Computed values

formula & space group & system & theory & remark & calculated bandgap energy [eV] & experimental value \\
\hline
diniobium carbide & P-3m1, no. 164 & - & LAK & - & 0.00 & NbC0.5 (alloy, orthorhombic): band gap = 0 eV (a metal, no gap) \\
Ca$_{6}$SnO$_{8}$ & Fm-3m, no. 225 & at 3 GPa & TPSSh & - & 4.56 & - \\
Ag2SiSe3 & P21/c & - & HSE06 & - & 1.73 & - \\
CBrN & Pmmn & - & PBEsol+D3(BJ) & - & 4.80 & - \\
Tl$_{2}$Au$_{2}$Se$_{3}$S & Amm2, no. 38 & +2.4% uniaxial strain along [010] & HISS & doubtful & 0.57 & - \\
InGeGaTe$_{3}$ & I4mm, no. 107 & -1% biaxial strain in the (100) plane & HSE06 & - & 0.00 & - \\
MgCdSn2P2As2 & P1 & +3% uniaxial strain along [100] & TASK & - & 1.44 & - \\
FeCo$_{4}$Zn$_{3}$ & P4/mmm, no. 123 & - & PBEsol & - & 0.00 & - \\
Li$_{5}$InO$_{4}$ & P2/m, no. 10 & - & evGW0@r²SCAN & - & 6.00 & - \\
Hf$_{2}$GaC & P6$_{3}$/mmc, no. 194 & - & r2SCAN & - & 0.00 & - \\
Sc$_{2}$InGaN$_{4}$ & P2/m, no. 10 & +2.4% biaxial strain in the (001) plane, other dimensions held & DD-r²SCANH & - & 2.58 & - \\
SrAg$_{2}$Ga & R-3m, no. 166 & - & HSE06 & - & 0.00 & - \\